Computed values

hexagonal MoTa5N6 (space group P-6, no. 174), P-for-N substitution, 5.56% P-doped by hybrid DFT (HSE06) => average DOS within approximately ±0.4 eV of the Fermi level 0.219 states/eV per atom
(11-20) trigonal AlGaAs2 surface (space group P-3m1, no. 164), thickness t = 7.5 Å by DFT (r2SCAN) => E_vac − E_F 5.62 eV
ω-WB2 by DFT (r2SCAN) => average DOS within approximately ±0.4 eV of the Fermi level 0.259 states/eV per atom
tetragonal BiAgCs2I2Br4 (space group I4/mmm, no. 139) by MS2 (remark: doubtful: it includes the strain energy of another functional's geometry) => ΔH_f -1.16 eV per atom
orthorhombic SnAl2Zr5 (space group Fmmm, no. 69) by r2SCAN-L => average DOS within approximately ±0.4 eV of the Fermi level 1.183 states/eV per atom
(001) tetragonal Sn6Ni4Y surface (space group I-42m, no. 121), thickness t = 4.6 Å by DFT (r2SCAN) => average DOS within approximately ±0.2 eV of the Fermi level 0.872 states/eV per atom
cubic Fe3TiC (space group Pm-3m, no. 221), Nb-for-Ti substitution, on 1 of 8 sublattice sites by rMS-RPBEl => average DOS within approximately ±0.4 eV of the Fermi level 0.552 states/eV per atom
monoclinic W3Ta2S8Se2 (space group Cm, no. 8), two-dimensional (2D) nanosheet, 2 layers thick by DFT (LDA) => average DOS within approximately ±0.2 eV of the Fermi level 0.263 states/eV per atom
(100) tetragonal Rh2NpGe2 surface (space group I4/mmm, no. 139), thickness t = 4.0 Å by DFT-PBEsol (remark: doubtful) => average DOS within approximately ±0.2 eV of the Fermi level 1.755 states/eV per atom
In3Al2Sb5 (space group R3m), (11-20) surface, 9.0 Å film by WC => theoretical energy gap 0.84 eV
Nb5MoPt2 (space group P-4m2) by DFT-PBEsol => ΔH_f -0.37 eV per atom
(001) orthorhombic RuNb3 surface (space group Cmcm, no. 63), thickness t = 4.5 Å by DFT (r2SCAN) => E_vac − E_F 4.30 eV
tetragonal AlCuI4 (space group I-4, no. 82), Si-for-Al substitution, on 1 of 5 sublattice sites by hybrid DFT (HSE06) => length of lattice vector c 11.36 Å, mean dopant–neighbour distance over the 4 closest atoms 2.623 Å
Ti5In6 (space group C2/m), Nb substituting for Ti (site 2 of 3), 1 in 15 by DFT (r2SCAN) => substitution energy 0.69 eV
HfGe2Si3N8 (space group R-3m), Sn substituting for Si, 1 in 6 by BEEF-vdW (remark: doubtful: it includes the strain energy of another functional's geometry) => substitution energy 3.65 eV
(100) GdFeO3-type VYO3 surface, thickness t = 11.2 Å by hybrid DFT (HSE06) => net magnetic moment μ 0.40 μ_B/atom